{"compound": "cubic elemental barium", "space_group": "Im-3m", "system": "at 1.5 gigapascals", "method": "DFT (LDA)", "average DOS within approximately ±0.2 eV of the Fermi level [states/eV per atom]": 0.979, "Fermi-surface average of v_F [10⁵ m/s]": 4.704, "free-carrier plasma energy averaged over all directions [eV]": 3.918, "direction-averaged ρλ [10⁻¹⁶ Ω m²]": 17.21}
{"compound": "trigonal NbMo2", "space_group": "P-3m1", "method": "DFT (r2SCAN)", "average DOS within approximately ±0.2 eV of the Fermi level [states/eV per atom]": 0.508, "Fermi-surface average of v_F [10⁵ m/s]": 7.650, "G_Hill [GPa]": 97.49, "Young's modulus (Voigt–Reuss–Hill average) [GPa]": 257.5, "elastic stiffness constant C11 [GPa]": 368.4, "elastic stiffness constant C12 [GPa]": 166.4}
{"compound": "AuIn2", "space_group": "Fm-3m", "method": "DFT (PBE)", "average DOS within approximately ±0.2 eV of the Fermi level [states/eV per atom]": 0.351, "Fermi-surface average of v_F [10⁵ m/s]": 11.51, "G_Hill [GPa]": 18.00, "Young's modulus (Voigt–Reuss–Hill average) [GPa]": 48.49, "elastic stiffness constant C11 [GPa]": 74.61, "elastic stiffness constant C12 [GPa]": 42.10}
{"compound": "B2 MgLa", "system": "+1% strain applied along the [001] axis", "method": "DFT (PBEsol)", "average DOS within approximately ±0.2 eV of the Fermi level [states/eV per atom]": 0.991, "Fermi-surface average of v_F [10⁵ m/s]": 3.704, "free-carrier plasma energy averaged over all directions [eV]": 3.789, "basal-plane Drude plasma energy ħω_p [eV]": 3.779, "Drude ħω_p (c-axis component) [eV]": 3.810, "direction-averaged ρλ [10⁻¹⁶ Ω m²]": 14.49}
{"compound": "hcp Zn", "space_group": "P63/mmc", "method": "DFT (r2SCAN)", "average DOS within approximately ±0.2 eV of the Fermi level [states/eV per atom]": 0.179, "Fermi-surface average of v_F [10⁵ m/s]": 15.42}
{"compound": "AlB2-type tantalum diboride", "method": "PBEsol+SOC", "average DOS within approximately ±0.2 eV of the Fermi level [states/eV per atom]": 0.322, "Fermi-surface average of v_F [10⁵ m/s]": 8.714}
{"compound": "cubic TiCu2Al", "space_group": "Fm-3m", "method": "optB88-vdW", "average DOS within approximately ±0.2 eV of the Fermi level [states/eV per atom]": 0.431, "Fermi-surface average of v_F [10⁵ m/s]": 4.929}
{"compound": "TiAl", "space_group": "P-3m1", "method": "DFT (PBEsol)", "average DOS within approximately ±0.2 eV of the Fermi level [states/eV per atom]": 0.757, "Fermi-surface average of v_F [10⁵ m/s]": 3.692, "G_Hill [GPa]": 62.95, "Young's modulus (Voigt–Reuss–Hill average) [GPa]": 158.2, "elastic stiffness constant C11 [GPa]": 172.5, "elastic stiffness constant C12 [GPa]": 75.59, "observed": "TiAl (P4/mmm): shear modulus 58.5 GPa (single crystal, relaxed, resolved on {111}<11-2> slip system, from measured elastic constants), Young's modulus 175.6 GPa"}
{"compound": "tetragonal GaAu", "space_group": "P4/nmm", "method": "DFT (r2SCAN)", "average DOS within approximately ±0.2 eV of the Fermi level [states/eV per atom]": 0.283, "free-carrier plasma energy averaged over all directions [eV]": 6.855, "basal-plane Drude plasma energy ħω_p [eV]": 6.873, "Drude ħω_p (c-axis component) [eV]": 6.820, "direction-averaged ρλ [10⁻¹⁶ Ω m²]": 11.88, "ρλ figure of merit for basal-plane transport [10⁻¹⁶ Ω m²]": 11.87}